Computed values

## Mn5Si3-type Zr₅Si₃, Cd replacing Zr (Cd_Zr) (15-fold site), 1-in-20 replacement
DFT (PBEsol) results
substitutional energy: 1.89 eV

## TiIn₂F₆ [C2/m], O replacing F (O_F) (site 1 of 2), 1-in-18 replacement
HSE06 hybrid DFT results
remark: doubtful: it includes the strain energy of another functional's geometry
substitutional energy: 1.68 eV

## Mn₂HfP₂, (100)-oriented slab, thickness: approx. 8 Å, indexing: ordered cell, substitution: Fe for outermost Mn
r2SCAN meta-GGA results
remark: doubtful
work function Φ: 4.63 eV

## NiCo₂Ta [I4̄m2], (100) surface plane, t_film = 7.2 Å
vdW-DF-cx results
work function Φ: 4.23 eV

## FeNb₂ [I4/mcm], Mn replacing Fe (Mn_Fe), 1-in-8 replacement
SevenNet-l3i5 (machine-learned potential) results
substitutional energy: 0.10 eV

## Co₅Cr, (100)-oriented slab, thickness ≈ 7 Å, indexed as {110} in the underlying cubic cell, Fe substituted for the outermost Co
DFT-LDA results
remark: doubtful
magnetization M: 1.12 μB per atom

## Ca2HgSn [Fm-3m], (110) surface, 10.7 Å film
r2SCAN meta-GGA results
remark: doubtful: the gap is so narrow that the bands may be crossed or inverted
theoretical minimum vertical band gap: 0.340 eV

## Ga3AlN2P2 [Amm2], Hg substituting for Al, 1 in 4
r²SCANh results
remark: doubtful: the k-mesh, or the interpolation on it, may be too coarse
M_tot per cell: 0.250 μ_B
maximum local spin moment: 0.041 μ_B

## BeHgZnTe3 [Imm2]
DFT (PBEsol) results
orientationally averaged effective hole mass (harmonic average): 0.169 mₑ

## AgCuBeCl₄ [I4̄]
PET-OMAD-S (machine-learned potential) results
bulk modulus B: 26 GPa

## InGaZnO4 [R3m], Re substituting for Zn, 1 in 4
r²SCAN+rVV10 results
substitutional energy: 5.38 eV

## Co3Ni8 [C2/m], (100) surface, 11.3 Å film
HSEsol results
density of electronic states g(E) within roughly 0.2 eV on either side of the Fermi level: 0.227 states/eV per atom
spin polarization near E_F: -0.33 %
maximum local spin moment: 2.227 μ_B

## ZrInSn2 [P4/mmm], (110) surface, 10.9 Å film
DFT (PBEsol) results
surface formation energy: 0.74 J/m2

## SnSi7C2 [Cm], neutral C vacancy (next to 2 Si), 30-atom cell
DFT (PBEsol) results
density of electronic states g(E) within roughly 0.4 eV on either side of the Fermi level: 0.213 states/eV per atom

## Al₂GaAs₃ [P6₃mc], (101̄0) surface plane, t_film = 3.5 Å
HSE06 hybrid DFT results
surface formation energy: 0.55 J/m2

## TiZrHfTe₆ [P3m1], neutral interstitial Zr (Zrᵢ), 36-atom host supercell, chemical potentials taken from the elemental phases
rVV10 results
energy of formation: -0.67 eV